Calculated properties

Compound	Space group	observed	Method	ΔHf [eV atom⁻¹]
trigonal AgTe2O6	P-31m	-	r²SCAN	-0.8
tetragonal ScY2As3	I4/mmm	-	r²SCAN	-1.7
rhombohedral PaLiSe2	R-3m	-	r²SCAN	-1.5
trigonal Ti2Pb2K2O7	P-3	-	r²SCAN	-2.4
Ti8CrGe2	Immm	-	r²SCAN	-0.3
orthorhombic ZnGeO3	Pmma	-	r²SCAN	-1.7
trigonal CaTlNaCl6	P-31c	-	r2SCAN+rVV10	-1.8
IrCu4Zn3	Immm	-	r²SCAN	-0.1
trigonal WV2Se2S4	P3m1	-	r2SCAN+rVV10	-0.9
Cu7AgAu4	C2/m	-	r²SCAN	0.0
hexagonal PtCa6As2	P-62m	-	r2SCAN+rVV10	-1.0
Cs3ThU2Te6	C2/m	-	r2SCAN+rVV10	-1.3
rhombohedral Al7Au3Ca	R-3c	-	r²SCAN	-0.5
orthorhombic GaMg5	Cmmm	-	r²SCAN	0.0
monoclinic Mo4Zr2C3As3	C2/c	-	r²SCAN	-0.5
K3PbIn3Br8	R-3m	-	r2SCAN+rVV10	-1.3
cubic Ga3Zn	Pm-3m	-	r²SCAN	0.1
orthorhombic C10H13Br2N	Fdd2	-	r2SCAN+rVV10	-0.1
orthorhombic Au3Ca2P	Pmm2	-	r²SCAN	-0.8
monoclinic C12H16Cl4N2Pd	C2/m	-	r2SCAN+rVV10	-0.2
rhombohedral GaNi8Hf3	R3m	-	r²SCAN	-0.5
tetragonal MoMnO4	I-4	MoMnO4 (C2/m): formation enthalpy -284.8 kcal/mol (298 K, solution calorimetry)	r2SCAN+U+rVV10	-1.9
B2 ThSe	-	-	r²SCAN	-1.6
triclinic C12H14ClN5O2S	P-1	-	r2SCAN+rVV10	-0.1
HoRu2Ge2	I4/mmm	-	r²SCAN	-0.7
monoclinic InKAs	C2/m	-	r2SCAN+rVV10	-0.6
monoclinic Sn3GaPt2Sr2	Cm	-	r²SCAN	-0.8
cubic FeCrV2	Fm-3m	-	r²SCAN	-0.1
tetragonal Pb3Sr5	I4/mcm	-	r²SCAN	-0.7
tetragonal Rb2SbBr5	I4mm	-	r2SCAN+rVV10	-1.4
tetragonal Nb5RaO8	P4/m	-	r²SCAN	-2.7
tetragonal CrTiGe	I4/mmm	-	r²SCAN	-0.4